| Formula | Space group | Case | Method | Result |
|---|---|---|---|---|
| LuTi₂Al₄ | I4/mmm | - | r²SCAN+SOC | density of states within about 0.4 eV of the Fermi level 0.828 states/eV per atom |
| Y₄Se₃S₃ | Pmc2₁ | - | DFT-r2SCAN | mean electron mass 0.40 electron masses |
| LiMg2AlO4 | I-42m | - | DD-r²SCANH | theoretical band gap 8.1 eV |
| AlScIn₂N₄ | R3̄m | - | DFT-PBEsol | lowest optical phonon at the zone centre (negative if imaginary) 93.62 cm⁻¹; mean electronic relative permittivity 8.404; mean lattice thermal conductivity at 300 K 7.050 W/(m K); lattice thermal conductivity across the c axis at 300 K 7.614 W/(m K); lattice thermal conductivity along the c axis at 300 K 5.920 W/(m K); mean lattice thermal conductivity at 300 K with a single isotope of each element 7.054 W/(m K) |
| Ti₂IrGe₅ | C222 | - | rev-vdW-DF2 | density of states within about 0.2 eV of the Fermi level 0.508 states/eV per atom |
| Li₂LuO₆Br | R3̄ | 8 GPa | vdW-DF2 | volume 11 Å³ per atom |
| TiRu₇ | Fm3̄m | - | DFT-HSE06 | bulk modulus 321 GPa |
| WCu2In | P4/mmm | - | DFT-HSE06 | lowest optical phonon at the zone centre (negative if imaginary) 92.24 cm⁻¹ |